Calculated properties

| Compound | Case | Theory | Remark | Result |
|---|---|---|---|---|
| gaseous Se(OMe)2 | name: dimethoxoselenium | binary-encounter-Bethe (BEB) theory on Hartree-Fock orbitals with an ωB97M-V threshold | not checked against measurements | k_iz (Maxwellian, T_e = 2 eV) 3.8e-16 m³/s; k_iz (Maxwellian, T_e = 3 eV) 2.6e-15 m³/s; k_iz (Maxwellian, T_e = 5 eV) 1.5e-14 m³/s; k_iz (Maxwellian, T_e = 10 eV) 7.9e-14 m³/s |
| gas-phase dissociation RhCp(C2H4)2⁻ → Rh(C2H4)2⁻ + Cp | - | ωB97M-V//ωB97X-D3(BJ) | not checked against measurements; the ion is at best metastable | dissociation energy D_0 2.32 eV |
| aluminum nitride (AlN) | O–Li defect pair (O(N)–Li(Al)), in its lowest form at each charge | HSE | not checked against measurements | ΔE_f (q = -1, E_F = E_VBM) at a hydrostatic volume change ΔV/V_0 = -1.5% 24 meV; ΔE_f (q = -1, E_F = E_VBM) at a hydrostatic volume change ΔV/V_0 = +1.5% -33 meV; change in defect formation energy at -2% biaxial strain in the (001) plane for charge state -1, with the Fermi level at the VBM 248 meV; change in defect formation energy at +2% biaxial strain in the (001) plane for charge state -1, with the Fermi level at the VBM -338 meV; change in defect formation energy at -1% strain under uniaxial stress along [100] for charge state -1, most favorable orientation, Fermi level at the VBM 43 meV; change in defect formation energy at +1% strain under uniaxial stress along [100] for charge state -1, most favorable orientation, Fermi level at the VBM -64 meV |
| dissociation of adsorbed AlCl₂F into adsorbed AlClF and Cl on the Al/Rh-terminated RhAl(110) surface | - | optB88-vdW//rev-vdW-DF2 | the same calculation in rev-vdW-DF2 missed its lab check; the saddle has no imaginary mode on a rigid slab | activation energy (E_a) relative to the adsorbed reactant state 0.19 eV; apparent activation barrier, referenced to the gas-phase reactant -1.88 eV |